Simulation summary

formula, space group, system, theory, remark, result
MgV4GaC2, No. 187, "neutral Ga antisite on the Mg site, 32-atom cell", HSE12s, -, density of states within about 0.4 eV of the Fermi level 0.464 states/eV per atom
SrAu2AgZn2 (10-10), No. 164, 7.7 Å film, DFT (LDA), doubtful: it includes the strain energy of another functional's geometry, surface energy 1.21 J/m2
TiNbPdZn, P4mm, "(110) surface, 7.9 Å film", HISS+SOC, -, work function 4.10 eV
dilithium oxide (Li2O), -, "thin film exposing the (311) face, about 14 Å thick", DFT-HSE06, -, electron affinity 1.18 eV
CuAu-ordered copper indium disulfide, No. 115, "Br-on-S substitution, 1 in 16", r2SCAN+SOC, doubtful: it includes the strain energy of another functional's geometry, substitution energy 1.27 eV
Ca2FeWO6, R3, -, DFT-PBEsol, -, density of states within about 0.4 eV of the Fermi level 0.287 states/eV per atom; spin polarisation near the Fermi level -99.36 %; largest spin moment on one atom 3.511 μB
TaRu (1 1 0), No. 65, 9.0 Å film, DFT-PBEsol, -, work function 4.60 eV
Ba2P, Cmce, "S substituting for P, 1 in 8", DFT-PBEsol, -, substitution energy -1.60 eV